compound  space group  case  theory  result
Mo2SiGe3  Pm  at 5 GPa  PW91  V/N 15.4 Å^3/atom
3C-silicon carbide  F-43m, cubic  [001]–[110] shear strain: +1.2%  Tersoff (force field)  ΔE vs. the undeformed cell 1.116 meV/atom; σ_shear 2.876 GPa
Mg3PbF8  Cmmm, orthorhombic  -  DFT-PBE  heat of formation -3.04 eV per atom
4H-tin disulfide  P63mc, hexagonal  (0001) in-plane biaxial strain of +0.8%  CHGNet 0.3.0+D3(BJ) (machine-learned potential)  V/N 22.6 Å^3/atom
Cd2SnBr6  -  freestanding sheet, in the unit cell of Mg2SnBr6  LDA+U  E_vac − E_CBM 4.10 eV
Mg5ZnS6  C2/m, monoclinic  uniaxial strain ∥ [100]: +1%  WC  theoretical lowest direct bandgap 2.126 eV
ordered Mg0.25Zn0.75O  P3m1, trigonal  +1.6% uniaxial deformation along [1-100], cell otherwise fixed  DFT (LDA)  effective mass of electrons 0.21 mₑ
TaNbO5  C2/m  -1.2% uniaxial strain along [010]  HSE06@PBE  theoretical VBM–CBM gap 3.93 eV